DFT results

According to PET-OMat-S (machine-learned potential), ZrAuGa [P63/mmc] has a bulk modulus B of 116 GPa.
At the rVV10 level, Hf2MnSe3S3 [Cm] shows a bulk modulus B of 36 GPa.
At the DFT-PBEsol level, AgNi2IO6 [R3] (remark: not the ground state; doubtful: the run may have ended in a false, metastable or unconverged electronic or spin state) shows a bulk modulus B of 139 GPa.
According to DFT-PBEsol, La4Zn3 [R-3] has a bulk modulus B of 46 GPa.
At the hybrid DFT (HSE06) level, Mg3Cu4In [I4/mmm] shows a bulk modulus B of 75 GPa.
At the PET-MAD-S 1.6 (machine-learned potential) level, Ir7Ga [Fm-3m] shows a bulk modulus B of 271 GPa.
According to MACE-MPA-0 (machine-learned potential), FeCo5Cd2 [I4/mmm] has a bulk modulus B of 148 GPa.
According to EAM (force field), Pd3Cu4 [Immm] (remark: doubtful: it relaxed to a cell whose proportions differ from the given one's by over 8%) has a bulk modulus B of 141 GPa.
At the MACE-MPA-0 (machine-learned potential) level, LuAlB2O6 [R-3] shows a bulk modulus B of 177 GPa.
According to PET-OMAD-S (machine-learned potential), Ba2TlVO6 [R-3] (cell parameters taken from Ba2TlNbO6) has a bulk modulus B of 90 GPa.
At the PET-OMat-S (machine-learned potential) level, Hf4TlGaN2 [P-6m2] shows a bulk modulus B of 144 GPa.
According to SevenNet-l3i5 (machine-learned potential), Ca2Ag3Ga [R-3m] has a bulk modulus B of 57 GPa.
According to MACE-MPA-0 (machine-learned potential), Co2NiIrAl4 [Pmm2] has a bulk modulus B of 199 GPa.
According to rigid-ion Morse (force field), BaZn2O3 [Immm] (remark: doubtful: it relaxed to a cell whose proportions differ from the given one's by over 8%) has a bulk modulus B of 122 GPa.
At the MACE-MPA-0 (machine-learned potential) level, K2AgAuTe2 [P-6m2] shows a bulk modulus B of 23 GPa.
At the DFT-PBEsol level, Cu5Ge [R32] shows a bulk modulus B of 156 GPa.
According to DFT-PBEsol, GaMnIr2 [P4/mmm] has a bulk modulus B of 257 GPa.
At the DFT (r2SCAN) level, TiGeO4 [I-4] shows a bulk modulus B of 11 GPa.
According to EAM (force field), NiAgCu5 [R3m] has a bulk modulus B of 121 GPa.
According to MACE-MPA-0 (machine-learned potential), Ba2FeNbO6 [P4/mmm] (started as P4/mmm) has a bulk modulus B of 138 GPa.
According to r2SCAN+rVV10, Sn2HgS3 [I4/mmm] has a bulk modulus B of 65 GPa.
According to PET-OMat-S (machine-learned potential), Y2Cr3Al [R-3m] has a bulk modulus B of 63 GPa.
At the MACE-MPA-0 (machine-learned potential) level, Cu2HgSiSe4 [I-42m] shows a bulk modulus B of 57 GPa.
According to GFN1-xTB (tight binding), Pt7Al [Fm-3m] has a bulk modulus B of 189 GPa.